Computed values

| formula | case | functional | remark | result |
|---|---|---|---|---|
| polar orthorhombic Hf₀.₂₅Zr₀.₇₅O₂ with Ti substituting for 3.12% of the cations | fully relaxed (zero stress), one Zr₂₄Hf₇TiO₆₄ SQS realization, single ferroelectric domain, Voigt axes 1 ∥ long lattice vector and 3 ∥ P counted from fluorite | HSE06 | not checked against measurements | elastic constant C11 321 GPa; elastic constant C22 397 GPa; elastic constant C33 392 GPa; elastic constant C23 123 GPa; elastic constant C13 84 GPa; elastic constant C12 117 GPa |
| scandium-doped wurtzite Zn₀.₆₇Mg₀.₃₃O (8.33% of the cation sites) with 4.17% compensating cation vacancies | single-domain, fully relaxed Zn₂₆Mg₁₆Sc₄O₄₈ supercell, one special quasi-random structure | LDA | not checked against measurements | elastic constant C11 193 GPa; elastic constant C12 120 GPa; elastic constant C13 108 GPa; elastic constant C33 108 GPa; elastic constant C44 40 GPa |
| polar orthorhombic (Pca21) HfO2 with Lu on 6.25% of the cation sites and compensating vacancies on 1.56% of the O sites | (111) film at 0% biaxial strain, one quasi-random Hf30Lu2O63 cell, single domain, axis 1 the long one and 3 along the polarization as counted from fluorite | r2SCAN+rVV10 | not checked against measurements | elastic constant C11 394 GPa; elastic constant C22 402 GPa; elastic constant C33 400 GPa; elastic constant C23 133 GPa; elastic constant C13 120 GPa; elastic constant C12 156 GPa |
| HfO₂:La (Pca2₁, La on 12.5% of cation sites, 3.12% of O sites vacant for charge balance), dopants filling adjacent (010) cation planes in turn | unstressed Hf₂₈La₄O₆₂ supercell, single-domain, long axis labelled 1, positive 3 along the polarization relative to the fluorite parent phase | HSE06 | not checked against measurements | elastic constant C11 296 GPa; elastic constant C22 358 GPa; elastic constant C33 362 GPa; elastic constant C23 118 GPa; elastic constant C13 90 GPa; elastic constant C12 117 GPa |
| polar orthorhombic (Pca21) Hf₀.₅Zr₀.₅O₂ with N on 3.12% of the anion sites and compensating vacancies on 1.56% of the O sites | coherently strained (111) film, +2% biaxial, disorder represented by one Hf₁₆Zr₁₆O₆₁N₂ quasirandom cell, single ferroelectric domain, 1-axis long, 3-axis parallel to the fluorite-referenced polarization | r2SCAN+rVV10 | not checked against measurements | elastic constant C11 317 GPa; elastic constant C22 377 GPa; elastic constant C33 384 GPa; elastic constant C23 118 GPa; elastic constant C13 86 GPa; elastic constant C12 112 GPa |